First-principles data

We ran r2SCAN meta-GGA on InNi₂S₃ (P3̄m1) and found that its modulus of the sulfur nuclear quadrupole coupling e²Qq/h is 7.11 MHz and its highest S NQR frequency is 4.03 MHz.
When BiO₆OsSr (P3̄1c) is calculated with r2SCAN meta-GGA, the modulus of the bismuth nuclear quadrupole coupling e²Qq/h is 179 MHz, the highest Bi NQR frequency is 29.9 MHz, the electric field gradient V_zz at O is -5.16 ×10²¹ V/m², the quadrupole asymmetry parameter for oxygen is 0.90, the modulus of the oxygen nuclear quadrupole coupling e²Qq/h is 3.19 MHz and the highest O NQR frequency is 0.859 MHz.
We ran r²SCAN+rVV10 on NiPdTe6 (R-3) and found that its modulus of the palladium nuclear quadrupole coupling e²Qq/h is 21.5 MHz, its highest Pd NQR frequency is 6.44 MHz, its electric field gradient V_zz at Te is -18.1 ×10²¹ V/m² and its quadrupole asymmetry parameter for tellurium is 0.82.
We ran r²SCAN+rVV10 on Ba6As3IBr2 (C2/m) and found that its modulus of the bromine nuclear quadrupole coupling e²Qq/h is 10.7 MHz and its highest Br NQR frequency is 5.41 MHz.
When Cu₂ScSn₂Zr (P3m1) is calculated with r2SCAN meta-GGA, the modulus of the zirconium nuclear quadrupole coupling e²Qq/h is 23.7 MHz and the highest Zr NQR frequency is 7.11 MHz.
We ran r2SCAN meta-GGA on GaIr₂Sr₂Zn (Ibam) and found that its modulus of the zinc nuclear quadrupole coupling e²Qq/h is 3.93 MHz, its highest Zn NQR frequency is 1.17 MHz, its electric field gradient V_zz at Ga is 0.22 ×10²¹ V/m², its quadrupole asymmetry parameter for gallium is 0.38, its modulus of the gallium nuclear quadrupole coupling e²Qq/h is 0.924 MHz and its highest Ga NQR frequency is 0.473 MHz.
We ran r2SCAN meta-GGA on Cs2Sb2B2O7 (P-3m1) and found that its modulus of the antimony nuclear quadrupole coupling e²Qq/h is 409 MHz, its highest Sb NQR frequency is 123 MHz, its electric field gradient V_zz at B is 0.059 ×10²¹ V/m², its quadrupole asymmetry parameter for boron is 0.00, its modulus of the boron nuclear quadrupole coupling e²Qq/h is 0.058 MHz and its highest B NQR frequency is 0.029 MHz.
We ran r2SCAN meta-GGA on Zr2TiPd3 (Cmmm) and found that its modulus of the titanium nuclear quadrupole coupling e²Qq/h is 12.0 MHz and its highest Ti NQR frequency is 2.58 MHz.
When As₂CoSrV (I4̄m2) is calculated with r2SCAN meta-GGA, the modulus of the vanadium nuclear quadrupole coupling e²Qq/h is 1.94 MHz, the highest V NQR frequency is 0.415 MHz, the electric field gradient V_zz at Co is 5.18 ×10²¹ V/m², the quadrupole asymmetry parameter for cobalt is 0.00, the modulus of the cobalt nuclear quadrupole coupling e²Qq/h is 52.7 MHz and the highest Co NQR frequency is 11.3 MHz.
We ran r²SCAN+U on Br₄Cs₂I₂Np (I4/mmm) and found that its modulus of the iodine nuclear quadrupole coupling e²Qq/h is 235 MHz, its highest I NQR frequency is 70.4 MHz, its electric field gradient V_zz at Br is 7.69 ×10²¹ V/m², its quadrupole asymmetry parameter for bromine is 0.09, its modulus of the bromine nuclear quadrupole coupling e²Qq/h is 57.4 MHz and its highest Br NQR frequency is 28.8 MHz.
When C₁₄H₁₀F₂N₂O₂ (P2₁/c) is calculated with r²SCAN+rVV10, the modulus of the nitrogen nuclear quadrupole coupling e²Qq/h is 4.57 MHz, the highest N NQR frequency is 4.46 MHz, the electric field gradient V_zz at F is 27.4 ×10²¹ V/m² and the quadrupole asymmetry parameter for fluorine is 0.17.
We ran r2SCAN meta-GGA on CdGd₂Pd₂ (P4/mbm) and found that its modulus of the palladium nuclear quadrupole coupling e²Qq/h is 148 MHz, its highest Pd NQR frequency is 42.3 MHz, its electric field gradient V_zz at Cd is 7.29 ×10²¹ V/m² and its quadrupole asymmetry parameter for cadmium is 0.05.
When Br₂Cl₂K₆S (C2/m) is calculated with r²SCAN+rVV10, the modulus of the bromine nuclear quadrupole coupling e²Qq/h is 8.90 MHz, the highest Br NQR frequency is 4.89 MHz, the electric field gradient V_zz at Cl is 0.76 ×10²¹ V/m², the quadrupole asymmetry parameter for chlorine is 0.13, the modulus of the chlorine nuclear quadrupole coupling e²Qq/h is 1.50 MHz and the highest Cl NQR frequency is 0.751 MHz.
When AgLa₂PdSb₄ (P4̄m2) is calculated with r²SCAN+rVV10, the modulus of the palladium nuclear quadrupole coupling e²Qq/h is 29.6 MHz, the highest Pd NQR frequency is 8.87 MHz, the electric field gradient V_zz at Ag is 1.98 ×10²¹ V/m² and the quadrupole asymmetry parameter for silver is 0.00.
When BaSrMnTe3 (Cmcm) is calculated with r²SCAN+rVV10, the modulus of the strontium nuclear quadrupole coupling e²Qq/h is 8.08 MHz, the highest Sr NQR frequency is 1.28 MHz, the electric field gradient V_zz at Mn is -2.40 ×10²¹ V/m², the quadrupole asymmetry parameter for manganese is 0.60, the modulus of the manganese nuclear quadrupole coupling e²Qq/h is 19.1 MHz and the highest Mn NQR frequency is 5.40 MHz.
We ran r2SCAN meta-GGA on As₂Ni₉Ti (P4/mmm) and found that its modulus of the arsenic nuclear quadrupole coupling e²Qq/h is 13.8 MHz and its highest As NQR frequency is 6.88 MHz.